r²SCAN+rVV10 gives DySb in No. 221 an energy of formation of -0.96 eV per atom.
r²SCAN+rVV10 gives BaSr₂Zn₂Ge₂ in No. 166 an energy of formation of -0.53 eV per atom.
r2SCAN meta-GGA gives K₂RhCl₂F₄ in No. 139 an energy of formation of -2.09 eV per atom.
r²SCAN+rVV10 gives NiPtS4 in P2/m an energy of formation of -0.37 eV per atom.
r2SCAN meta-GGA gives Fe7SnN2 in P4/mmm an energy of formation of 0.02 eV per atom.
r2SCAN meta-GGA gives Fr₂RbAmF₆ in No. 166 an energy of formation of -3.31 eV per atom.
r2SCAN meta-GGA gives Mg₂Au₂Sb in No. 127 an energy of formation of -0.42 eV per atom.
r2SCAN meta-GGA predicts that MgNiZn₁₁ in No. 12 has an energy of formation of -0.07 eV per atom.
r2SCAN meta-GGA predicts that Na₃HfV₂S₆ in No. 12 has an energy of formation of -1.54 eV per atom.
r2SCAN meta-GGA predicts that Ba₁₂PdAu₆ in No. 148 has an energy of formation of -0.57 eV per atom.
r2SCAN meta-GGA predicts that La2Mn2Ge2C in C2/m has an energy of formation of -0.61 eV per atom.
r2SCAN meta-GGA gives Hf₂Co₃Ga in No. 194 an energy of formation of -0.37 eV per atom.